Within r2SCAN meta-GGA, an O atom (bonded to 2 In and 1 Zn; to 3 In and 1 Zn without the defect; 3.05 Å from the defect) at interstitial H (charge -1; as a hydroxyl; nearest metals Ga at 2.4 Å, In at 2.5 Å, In at 2.6 Å, In at 2.8 Å and Ga at 3.0 Å) in a-InGaZnO4 (low density, 4.75 g/cc) (remark: not checked against measurements; a learned potential made the glass; it may ionize in a larger cell; metals trap two of the electrons, and in HSE06 such forms are almost never as stable as charge +1; without the cell's charged background, about 0.2 eV higher per unit of positive charge; with the core hole its sign may differ) is found to have an O 1s XPS binding energy shift (initial-state approximation) referenced to the mean of all O sites in the defect-free film of -0.96 eV and an O 1s binding energy shift without final-state effects, relative to the same atom in the absence of the defect of -0.95 eV.